At the DFT (PBEsol) level, Au2ZnSnTe4 in I-42m shows an average volume per atom of 31 Å³/atom.